Formula & Space group & Case & Method & Remark & Result \\
\hline
orthorhombic La$_{5}$OSi$_{3}$ & Fmmm, #69 & - & HSE06 hybrid DFT & - & density of states within about 0.4 eV of the Fermi level 0.649 states/eV per atom \\
monoclinic ordered PtSe$_{1.5}$Te$_{0.25}$S$_{0.25}$ & Cm, #8 & - & rev-vdW-DF2 & - & density of states within about 0.4 eV of the Fermi level 0.309 states/eV per atom; energy of mixing from Pt2Se3Te and Pt2Se3S in the C2/m structure 3.013 meV/atom \\
orthorhombic Au$_{2}$GeSb & Pmmn, #59 & (100) facet, 12.5 Å thick & r2SCAN+SOC & doubtful: it includes the strain energy of another functional's geometry & surface energy 0.62 J/m² \\
rhombohedral ordered AlP$_{0.4}$Sb$_{0.6}$ & R3m, #160 & (11$\bar{2}$0) facet, 6.2 Å thick & HSE03 & - & ionization potential 5.38 eV \\
tetragonal Pd$_{6}$SnTe$_{2}$ & I4mm, #107 & - & HSE06 hybrid DFT & - & density of states within about 0.2 eV of the Fermi level 0.320 states/eV per atom \\
Sn3Pb & I-42d & - & r2SCAN meta-GGA & - & density of states within about 0.4 eV of the Fermi level 0.481 states/eV per atom; energy of mixing from Sn and Pb in the I41/amd structure 5.848 meV/atom \\
BiSF & Pnma & sheet, 2 layers & rVV10 & - & mean electron mass 0.34 electron masses \\
Rb$_2$LiCrI$_6$(10-10) surface & P-3m1, No. 164 & 13.6 Å slab & DFT-LDA & - & net moment 0.30 μB per atom \\
tetragonal Al$_{6}$PtSr & P4/mmm, #123 & Pt$_\text{Al}^{×}$ defect (5-fold site), relative to the pure elements, supercell of 32 atoms & HSE06 hybrid DFT & doubtful: it includes the strain energy of another functional's geometry & defect formation energy -2.40 eV \\
majindeite (Mg$_{2}$Mo$_{3}$O$_{8}$) & - & Fe$_\text{Mg}$ defect (4-fold site), 1 in every 4 substituted & r2SCAN+rVV10 & doubtful: it includes the strain energy of another functional's geometry & substitution energy 3.30 eV \\
Zr4Co7Ge6 & Im-3m & Sb substituting for Ge, 1 in 12 & HSEsol & - & density of states within about 0.4 eV of the Fermi level 0.431 states/eV per atom \\
tetragonal BaFe$_{2}$Si$_{2}$ & I4/mmm, #139 & (101) facet, 7.6 Å thick & DFT-LDA & - & work function 3.01 eV \\
Mn$_{2}$NbV & - & slab cut parallel to the (110) plane, ca. 10 Å thick, outermost manganese exchanged for rhenium & rev-vdW-DF2 & - & density of states within about 0.2 eV of the Fermi level 0.812 states/eV per atom \\
monoclinic PbSSnTe & P2$_{1}$/m, #11 & - & PET-MAD-S 1.6 (machine-learned potential) & - & volume 30.6 Å³ per atom \\
tetragonal AuNi$_{2}$Zn & I$\bar{4}$m2, #119 & - & DFT (PBEsol) & - & energy of formation -0.11 eV per atom \\
monoclinic ordered Sn$_{0.8}$Ge$_{0.2}$S$_{0.8}$Se$_{0.2}$ & Cm, #8 & Al$_\text{Sn}$ defect (site 1 of 4), 1 in every 12 substituted & DFT (PBEsol) & - & substitution energy -0.17 eV \\
cubic NbNi$_{2}$Sn & Fm$\bar{3}$m, #225 & (110) facet, 13.0 Å thick & r2SCAN+rVV10 & - & work function 4.67 eV \\
2H-barium nickelate & P6$_{3}$/mmc, #194 & Sc$_\text{Ba}$ defect, 1 in every 6 substituted & r2SCAN+rVV10 & doubtful: it includes the strain energy of another functional's geometry & substitution energy 0.28 eV \\
tetragonal CeIr$_{2}$Sn$_{2}$ & P4/nmm, #129 & - & HSE06 hybrid DFT & - & theoretical band gap 0.00 eV \\
tetragonal ordered Hf$_{0.5}$Zr$_{0.5}$GeAs & P4mm, #99 & Xe$_\text{i}^{×}$ defect, cell size N$_{atoms}$ = 24 & r2SCAN meta-GGA & - & density of states within about 0.4 eV of the Fermi level 0.280 states/eV per atom \\
rhombohedral CaGe$_{2}$P$_{2}$ & R$\bar{3}$m, #166 & - & r2SCAN+rVV10 & - & density of states within about 0.4 eV of the Fermi level 0.100 states/eV per atom \\
cubic AlMo$_{2}$Ti & F$\bar{4}$3m, #216 & (110) facet, 8.8 Å thick & vdW-DF-cx & - & theoretical band gap 0.00 eV \\
AlSb & Cm & (010) surface, 6.4 Å film & DFT (PBEsol) & - & mean distance to the nearest neighbour 2.635 Å; distance between the film's outermost nuclei 6.242 Å; shortest distance between two atoms 2.532 Å \\
orthorhombic GeNiO$_{4}$Zn & Cmcm, #63 & F$_\text{O}$ defect (2-fold site), 1 in every 16 substituted & PBEsol+DMFT & not the ground state & largest lasting moment of a d shell in the paramagnet 1.907 μB; largest instantaneous moment of a d shell 1.933 μB \\
rhombohedral Mg$_{3}$Rh$_{4}$V & R$\bar{3}$m, #166 & - & r2SCAN meta-GGA & - & theoretical band gap 0.00 eV \\
orthorhombic AuIn$_{4}$IrSr$_{2}$ & Amm2, #38 & (010) facet, 9.0 Å thick & DFT (PBEsol) & - & work function 3.54 eV \\
Ag6Al & R-3 & neutral Ag vacancy, 28-atom cell, Al-rich & HSE06 hybrid DFT & doubtful: it includes the strain energy of another functional's geometry & defect formation energy 0.69 eV \\
monoclinic Nb$_{2}$Ta$_{2}$Ti & C2/m, #12 & - & DFT (PBEsol) & - & elastic Debye temperature 255.1 K \\
orthorhombic RhSi$_{2}$ & Cmce, #64 & V$_\text{Si}^{×}$ defect (4-fold site), cell size N$_{atoms}$ = 48 & HSE06 hybrid DFT & - & density of states within about 0.4 eV of the Fermi level 0.267 states/eV per atom \\
cubic La$_{4}$PoTe$_{3}$ & Pm$\bar{3}$m, #221 & - & HSE06 hybrid DFT & - & energy of formation -1.72 eV per atom \\
orthorhombic Al$_{3}$MnV$_{12}$ & Pmmm, #47 & Vac$_\text{Al}^{×}$ defect (site 1 of 2), cell size N$_{atoms}$ = 32 & r2SCAN+rVV10 & - & density of states within about 0.4 eV of the Fermi level 1.128 states/eV per atom \\
orthorhombic Cd$_{2}$HgS$_{3}$ & Cmc2$_{1}$, #36 & (100) facet, 6.2 Å thick & HSE06 hybrid DFT & - & theoretical band gap 2.55 eV \\